First-principles data

compound & space group & case & functional & remark & result \\
\hline
Al$_{2}$Pd$_{5}$Y & I4/mmm & r2SCAN-optimized geometry & r²SCAN + spin-orbit coupling + Boltzmann transport with a constant relaxation time & the same calculation in r2SCAN missed its lab check on Hall coefficients for a constant mean free path; the mean Hall coefficient's sign depends on the scattering that is assumed; so anisotropic that a polycrystal's value can lie far from the mean & ordinary Hall coefficient R$_{0}$ at 295 K in a weak field parallel to a (negative for electron-like carriers) -5.40 ×10⁻¹⁰ m³/C; ordinary Hall resistivity per unit field ρ$_{H}$/B at 295 K for weak B along c (negative for electron-like conduction) 0.841 ×10⁻¹⁰ m³/C; directional mean of the ordinary Hall coefficient for ω$_{cτ}$ ≪ 1 at 295 K (R$_{H}$ < 0 for electrons) -3.32 ×10⁻¹⁰ m³/C \\
CaBe2Ge2-type Pt$_{2}$LaGe$_{2}$ & - & r2SCAN-optimized geometry & r²SCAN + spin-orbit coupling + Boltzmann transport with a constant mean free path & the same calculation in r2SCAN missed its lab check; so anisotropic that a polycrystal's value can lie far from the mean & ordinary Hall coefficient R$_{0}$ at 295 K in a weak field parallel to a (negative for electron-like carriers) 1.19 ×10⁻¹⁰ m³/C; ordinary Hall resistivity per unit field ρ$_{H}$/B at 295 K for weak B along c (negative for electron-like conduction) -0.844 ×10⁻¹⁰ m³/C; directional mean of the ordinary Hall coefficient for ω$_{cτ}$ ≪ 1 at 295 K (R$_{H}$ < 0 for electrons) 0.514 ×10⁻¹⁰ m³/C \\
BePd$_{2}$ & I4/mmm & r2SCAN-optimized geometry & LAK + Boltzmann transport with a constant relaxation time & the same calculation in r2SCAN missed its lab check on Hall coefficients for a constant mean free path; a component's sign depends on the scattering that is assumed & ordinary Hall coefficient R$_{0}$ at 295 K in a weak field parallel to a (negative for electron-like carriers) -0.782 ×10⁻¹⁰ m³/C; ordinary Hall resistivity per unit field ρ$_{H}$/B at 295 K for weak B along c (negative for electron-like conduction) -0.258 ×10⁻¹⁰ m³/C; directional mean of the ordinary Hall coefficient for ω$_{cτ}$ ≪ 1 at 295 K (R$_{H}$ < 0 for electrons) -0.608 ×10⁻¹⁰ m³/C \\
Os$_{3}$Ca$_{2}$B$_{5}$ & C2 & r2SCAN-relaxed structure, b < c < a & PBEsol + Boltzmann transport with a constant relaxation time & the same calculation in r2SCAN missed its lab check on Hall coefficients for a constant mean free path; the mean Hall coefficient's sign depends on the scattering that is assumed & directional mean of the ordinary Hall coefficient for ω$_{cτ}$ ≪ 1 at 295 K (R$_{H}$ < 0 for electrons) 0.160 ×10⁻¹⁰ m³/C \\